With DFT-r2SCAN, we obtain for a (100) slab of Ga1 Mo1 O2 (space group P2/c, monoclinic) a r²SCAN adsorption energy of F of -1.16 eV.

Calculations on a (0001) slab of C1 Pt2 W2 (space group P63/mmc, hexagonal) (slab: large) with DFT-r2SCAN yield a r²SCAN adsorption energy of F of -0.05 eV.

Calculations on a (0001) slab of Cu1 Pd3 (space group P-3m1, trigonal) (slab: large) with DFT-r2SCAN yield a r²SCAN adsorption energy of F of 0.38 eV.

With DFT-r2SCAN, we obtain for a (110) slab of C3 Pt2 Ti4 (space group P4/mmm, tetragonal) a r²SCAN adsorption energy of F of -2.00 eV.